Calculated properties

formula  symmetry  system  functional  remark  result
Ir(100) with adsorbed CC(O)CCHO  -  -  optB88-vdW//rev-vdW-DF2  the same calculation in rev-vdW-DF2 missed its lab check  formation energy relative to CH₄(g), H₂O(g) and H₂(g) 4.91 eV
MgZn3Se4  P-43m  B on Zn's site, an ordered alloy  r2SCAN meta-GGA  -  shortest B–Zn separation, defect charge -1 2.04 Å; B displacement from the ideal lattice site, charge state -1 1.26 Å
a-In-Zn-O (cation ratio In:Zn = 2:1)  -  O atom (neighbours In at 2.13 Å (which has 6 O), In at 2.18 Å (5 O), In at 2.19 Å (6 O), In at 2.23 Å (4 O); 2.61 Å from the defect) at an O vacancy with one H 3.1 Å away (charge 0; as H on metal; the missing O was bonded to 3 In and 1 Zn; the metals nearest to the vacant site are In at 1.8 Å, In at 2.2 Å, In at 2.2 Å, In at 3.4 Å and In at 3.5 Å)  LAK on r2SCAN geometries  a learned potential made the glass; the structure isn't a minimum in HSE06; this form is never the stable one in HSE06  s-orbital spin population in the atom's PAW sphere 0.003 electrons; spin-up minus spin-down p occupancy of the atom's PAW sphere 0.045 electrons
Si₃H₈* → SiH₃SiH₂SiH₂* + H* on NiSi₂(111), Si-terminated, 5.2 CH₂CHCH₂ nm⁻² precoverage  -  lateral cell area: 1.15 nm²  RPBE//rev-vdW-DF2  the layer has a lower arrangement that the search missed; the surface itself rearranges; the search may have missed a lower arrangement of the layer; the barrier may be too low, as DFT didn't follow the whole path  transition-state level on the energy profile, with the gas-phase reactant as zero 3.42 eV
(101̄0) surface of AlN with one NH₂ group bound to each outermost aluminum atom and one hydrogen atom to each outermost nitrogen atom  -  surface N atom (bonded to 2 H and Al, and to W of the adsorbate; donating an H bond to N; 0.2 Å above the adsorbate-free surface's top heavy atom) beside reacted WF6 (split into F5H2NW (with NH2 from the slab, on N) and F (on Al)), surface coverage 1.08 nm⁻²  r2SCAN on r2SCAN+rVV10 geometries  other products may be lower  ground-state q_Bader(N) -1.52 e; final-state Bader charge of N, including the core-hole charge -1.42 e
atomic nickel adsorbed on a freestanding monolayer of gray arsenic  -  -  r2SCAN+rVV10 + SOC  depends on the cell's size; such values missed their lab check  trap level Et − Ev (0/+) -0.18 eV; trap depth Ec − Et (0/+) 1.98 eV; (+1/0) transition level referenced to vacuum -5.72 eV
amorphous In-Ga-Zn-O (In:Ga:Zn = 2:3:1)  -  O atom (neighbours Ga at 1.86 Å (which has 4 O), In at 2.05 Å (5 O), Ga at 2.23 Å (5 O)), sample 6, generated by quenching, no defect introduced, smeared by 1 eV, energy axis anchored to the peak position measured for ZnO  LAK with a full core hole on r2SCAN geometries  such values missed their lab check; a learned potential made the glass  onset energy of the oxygen K-edge NEXAFS spectrum at the 0.25 Mb level 531.69 eV; intensity-weighted mean energy of the O K-edge absorption (528–548 eV) 538.16 eV; O K-edge NEXAFS peak position (1st of 4) 533.9 eV; position of the 2nd of 4 oxygen K-edge absorption peaks 536.2 eV; oxygen K-edge NEXAFS peak position (3rd peak out of 4) 542.4 eV; photon energy of the 4th of 4 absorption maxima at the oxygen K edge 545.0 eV
gaseous Al(vinyl)  -  name: vinylaluminium  G0W0@ωB97X-D3(BJ)//ωB97X-D3(BJ)  not checked against measurements  binding energy of occupied level 2, counted from the highest, with levels of like energy grouped 10.4 eV; binding energy of occupied level 3, counted from the highest, with levels of like energy grouped 11.8 eV; binding energy of occupied level 4, counted from the highest, with levels of like energy grouped 14.0 eV; binding energy of occupied level 5, counted from the highest, with levels of like energy grouped 16.0 eV; binding energy of occupied level 6, counted from the highest, with levels of like energy grouped 18.8 eV; binding energy of occupied level 7, counted from the highest, with levels of like energy grouped 24.1 eV